Ga₂ZnRuSc₄ in R-3m, #166, (10-10) face, film thickness 5.3 Å by r²SCAN → calculated Eg 0.00 eV
Sc5Si2Sb in Fmmm, Ta substituting for Sc (4-fold site), 1 in 20 by GGA-PBEsol → density of states N(E) averaged over approximately EF ± 0.4 eV 1.169 states/eV per atom
Zn₂AuBaSi in I4mm, #107, (100) face, film thickness 6.6 Å by HSE06 → density of states N(E) averaged over approximately EF ± 0.2 eV 0.418 states/eV per atom
InNb₄B₂P in P-6m2, #187 by r²SCAN → mean atomic volume 15.4 Å3/atom
MoV₂O₆ in P4₂/mnm, #136 by MACE-MPA-0 (machine-learned potential) (remark: doubtful: it relaxed to a cell whose proportions differ from the given one's by over 8%) → mean atomic volume 11.0 Å3/atom
InZnNO in Pca2₁, #29, (100) face, film thickness 8.8 Å by r²SCAN → ionisation energy 5.50 eV
Bi₂MgSr₂ in Cmc2₁, #36, (110) face, film thickness 4.7 Å by HSE06 → CBM depth below vacuum 2.61 eV
Cu₄Ag₂Pt in R3m, #160, (11-20) face, film thickness 6.8 Å by HISS → density of states N(E) averaged over approximately EF ± 0.2 eV 0.298 states/eV per atom
RuTaZr in I4mm, #107, (100) face, film thickness 11.1 Å by OFR2 → work function Φ 3.86 eV
Fe₄ULiP₄ in Cmmm, #65 by GGA-PBEsol → density of states N(E) averaged over approximately EF ± 0.4 eV 0.880 states/eV per atom
CdO in I4/mcm, #140 by GGA-PBEsol → density of states N(E) averaged over approximately EF ± 0.2 eV 0.092 states/eV per atom
SnGa₂La₅ in I4/mcm, #140, neutral antisite tin on the lanthanum sublattice (6-fold site), supercell of 32 atoms by HSE06 → density of states N(E) averaged over approximately EF ± 0.4 eV 0.650 states/eV per atom
RuNaRb₂F₆ in Fm-3m, #225 by r²SCAN → density of states N(E) averaged over approximately EF ± 0.2 eV 0.803 states/eV per atom, spin polarisation in the vicinity of the Fermi level -100 %, largest local spin magnetic moment μ_spin 0.703 Bohr magnetons
SrAuP in P-6m2 by MS1 → density of states N(E) averaged over approximately EF ± 0.2 eV 0.258 states/eV per atom, mean Fermi velocity ⟨vF⟩ 3.919 10⁵ m/s
SnTiZrS₆, neutral antisite tin on the titanium sublattice in a sheet, supercell of 36 atoms by HISS → CBM depth below vacuum 5.59 eV
K3Cu2F7 in I4/mmm by HSE06 → density of states N(E) averaged over approximately EF ± 0.4 eV 0.000 states/eV per atom, largest local spin magnetic moment μ_spin 0.867 Bohr magnetons